When AlTi$_{3}$N$_{2}$ MAX phase is calculated with r2SCAN meta-GGA, the formation energy from the elements is -1.51 eV atom⁻¹. We ran HSE06 hybrid DFT on CdAsP in Pna21 and found that its formation energy from the elements is -0.14 eV atom⁻¹. We ran DFT (PBEsol) on cubic RbW$_{2}$O$_{6}$ in Fd-3m, cubic and found that its formation energy from the elements is -2.19 eV atom⁻¹. We ran HSE06 hybrid DFT on orthorhombic CaMnSnO$_{4}$ in Pmc2$_{1}$, orthorhombic and found that its formation energy from the elements is -2.16 eV atom⁻¹. When tetragonal PbCu$_{2}$FeTe$_{4}$ in I-42m, tetragonal is calculated with r2SCAN meta-GGA, the formation energy from the elements is -0.12 eV atom⁻¹. We ran r²SCAN+rVV10 on tetragonal NaGaS$_{2}$ in I-42d, tetragonal and found that its formation energy from the elements is -1.13 eV atom⁻¹. When orthorhombic Ho$_{2}$Ir$_{5}$B$_{4}$ in Fmmm, orthorhombic is calculated with r²SCAN+rVV10, the formation energy from the elements is -0.82 eV atom⁻¹. We ran HSEsol on CdAlSbTe in Pmn21 and found that its formation energy from the elements is -0.39 eV atom⁻¹. When stibivanite-2O (VSb$_{2}$O$_{5}$) is calculated with r²SCAN+U, the formation energy from the elements is -1.87 eV atom⁻¹. We ran r2SCAN meta-GGA on rhombohedral Pd$_{3}$PtAl$_{3}$Si in R3, rhombohedral and found that its formation energy from the elements is -0.87 eV atom⁻¹. When rhombohedral CdInPS in R3m, rhombohedral is calculated with r2SCAN meta-GGA, the formation energy from the elements is -0.58 eV atom⁻¹. We ran r2SCAN meta-GGA on CrB-type zirconium monosilicide and found that its formation energy from the elements is -0.98 eV atom⁻¹. As measured, ZrSi (FeB type, Pnma) has a formation enthalpy of -37 kcal/mol, or -0.802 eV/atom (298 K).